DFT results

According to DFT-LDA, Sr3Sc2O5Te in P4/mmm has a direction-averaged optical dielectric constant of 5.274, a zero-frequency electronic refractive index (directional average) of 2.296 and a signed birefringence (n_ε − n_ω) of -0.036.
According to DFT-LDA, TiAg₂BeS₄ in I4̄2m, No. 121 (-3% [100] uniaxial strain) has a calculated direct gap E_g,dir of 1.062 eV.
At the PET-OMat-S (machine-learned potential) level, Au₃Na₂KSbP in R3m, No. 160 ((0001) in-plane biaxial strain of -0.8%) shows a mean atomic volume of 26 A^3/atom.
At the r²SCAN level, Bi₂PbZn in I4̄2d, No. 122 shows a density ρ of 7.944 g/cm³, an average nearest-neighbor distance ⟨d_NN⟩ of 2.797 Å, an a-axis length of 6.573 Å, a unit-cell parameter c of 13.36 Å and a mean Pb-site bond distance (CN = 4) of 3.014 Å.